Compound & System & Functional & Remark & Mixing energy relative to isostructural ZnAl$_2$P$_2$I$_2$ and ZnGa$_2$P$_2$I$_2$ sheets [meV per atom] \\
\hline
ZnAlGaP$_2$I$_2$ & two-dimensional (2D) nanosheet & PBE+D3(BJ) & doubtful: it includes the strain energy of another functional's geometry & -2.580 \\